r2SCAN+rVV10 predicts that CsVOF3 [P4mm] has a density of 4.34 g cm⁻³, an E_hull (compound itself excluded from the hull) of 41 meV/atom and a cohesive energy per atom of 4.97 eV atom⁻¹.

r2SCAN+rVV10 predicts that Rb3MoI3Br3 [P63] has a V/N of 49 Å^3/atom.

r2SCANh predicts that O1-CoO2 has an energy gap at the r²SCANh level of 1.71 eV and an Eg,dir − Eg (r2SCANh) of 0.29 eV.

r2SCAN+U predicts that Mn2FeReO8 [P2] has a V/N of 11 Å^3/atom.

r2SCAN+rVV10 gives Mg2ZrBr6 [P-3m1] a V/N of 26 Å^3/atom.

r2SCAN meta-GGA gives La5P2S3 [I4/mmm] a formation energy per atom of -2.2 eV atom⁻¹.

HSE06+D3 gives MnSc2CrN4 [C2] a V/N of 10 Å^3/atom.

PBE force theorem predicts that Zn3FeSe4 [P-4m2] (transition: Néel) has a Weiss constant θ from force-theorem Jij of -516 K, a force-theorem magnon bandwidth of 87 meV and a spin-wave velocity c from force-theorem calculations of 36.0 km/s.

rev-vdW-DF2 predicts that GeH2F2 [Fmm2] has a V/N of 13 Å^3/atom.

r2SCAN+U gives Sr2CoO4 [Ama2] a maximum magnetic moment on an individual atom of 2.98 μB, a volume magnetization μ0M of 0.00 T and an energetic preference for ferromagnetism over the lowest-lying alternative ordering of -4 meV per magnetic atom.

r2SCAN meta-GGA predicts that ReGeAs [P2_1/m] has a density of 11.42 g cm⁻³, a cohesive energy per atom of 4.81 eV atom⁻¹ and an electronic density of states at the Fermi level N(EF) of 0.12 per eV per atom.

HSE06 hybrid DFT gives LiCON [Pca2_1] a calculated band-gap energy of 7.9 eV.

r2SCAN+rVV10 predicts that LaAcCl6 [P2_1/m] has a net spin moment of 0.0 Bohr magnetons per atom.

r2SCAN+U gives CrB2O4 [P2_1/c] a V/N of 10 Å^3/atom.

r2SCAN+U gives Ni3I2O12 [P-3] a density of 5.21 g cm⁻³ and an E_hull (compound itself excluded from the hull) of 101 meV/atom.

r2SCAN+rVV10 predicts that Po2S3 [Pnma] has a density of 5.98 g cm⁻³, a cohesive energy per atom of 2.80 eV atom⁻¹ and an electronic density of states at the Fermi level N(EF) of 0.027 per eV per atom.